Simulation summary

Q: What does HSE06+D3(BJ) give for ZrMo2VS8 (Pmm2)?
A: The DOS within ~0.4 eV of E_F is 0.308 states/eV per atom.

Task: estimate the MS-B86bl result for AlAg3Ni (No. 8).
Answer: DOS within ~0.4 eV of E_F 0.695 states/eV per atom

Q: What does r²SCAN+SOC give for a neutral Sn vacancy in CaZnSn (F-43m) (24-atom cell)?
A: The DOS within ~0.4 eV of E_F is 0.196 states/eV per atom.

Q: What does DFT-r2SCAN give for a substitutional Cu impurity at the Rh site in Bi4Rh4Sr3 (No. 121) (substitution level 1/12)?
A: The DOS within ~0.4 eV of E_F is 0.629 states/eV per atom, the spin polarization near the Fermi level is 10.97 %, the total spin magnetic moment of the cell is 4.192 μ_B and the largest on-site spin moment is 0.411 μ_B.

Q: What does DFT-PBEsol give for a substitutional Ti impurity at the In site (11-fold site) in In3Pd2 (No. 164) (5.56% Ti doping)?
A: The DOS within ~0.4 eV of E_F is 0.348 states/eV per atom.

Q: What does DFT-HSE06 give for a neutral Y antisite on the La site in Co2YLa (No. 38) (28-atom supercell)?
A: The DOS within ~0.4 eV of E_F is 0.552 states/eV per atom.

Q: What does N12 give for Cu2NiCo (No. 156)?
A: The DOS within ~0.4 eV of E_F is 0.901 states/eV per atom, the spin polarization near the Fermi level is -56.67 % and the largest on-site spin moment is 1.507 μ_B.

Q: What does DFT-r2SCAN give for a substitutional Mo impurity at the Cr site in Au2Pd3Cr (No. 12) (substitution level 1/6) (remark: not the ground state; doubtful)?
A: The DOS within ~0.4 eV of E_F is 0.681 states/eV per atom, the spin polarization near the Fermi level is 30.55 %, the total spin magnetic moment of the cell is 17.44 μ_B and the largest on-site spin moment is 3.475 μ_B.

Q: What does HSEsol give for a substitutional Lu impurity at the Sc site in L21 GaCu2Sc (substitution level 1/8)?
A: The DOS within ~0.4 eV of E_F is 0.249 states/eV per atom.

Q: What does DFT-PBEsol give for a substitutional O impurity at the N site in BiRhBa2N (No. 123) (substitution level 1/6)?
A: The DOS within ~0.4 eV of E_F is 0.463 states/eV per atom.

Task: estimate the WC result for AuPd8Y3 (No. 8).
Answer: DOS within ~0.4 eV of E_F 0.496 states/eV per atom

Q: What does DFT-PBEsol give for Al2Sc6O (No. 225)?
A: The DOS within ~0.4 eV of E_F is 0.950 states/eV per atom, the shear modulus (VRH average) is 53.04 GPa, the aggregate Young's modulus Y (VRH) is 131.5 GPa, the elastic stiffness c11 is 135.7 GPa, the elastic stiffness c12 is 58.63 GPa and the elastic stiffness c44 is 65.72 GPa.

Task: estimate the DFT-r2SCAN result for a neutral Y vacancy in Al3PtY3Si2 (No. 189) (27-atom supercell).
Answer: DOS within ~0.4 eV of E_F 0.314 states/eV per atom

Task: estimate the WC result for Cs substituting for Ba (next to 12 Ba) in Ba3Sr (P-6m2) (1 in 27).
Answer: DOS within ~0.4 eV of E_F 1.375 states/eV per atom

Task: estimate the DFT-PBEsol result for SnTi4Te8 (No. 119).
Answer: DOS within ~0.4 eV of E_F 0.645 states/eV per atom, spin polarization near the Fermi level 24.67 % and largest on-site spin moment 0.455 μ_B

Q: What does DFT-r2SCAN give for a substitutional Re impurity at the vanadium site in A15 SnV3 (No. 223) (substitution level 1/24)?
A: The DOS within ~0.4 eV of E_F is 1.147 states/eV per atom.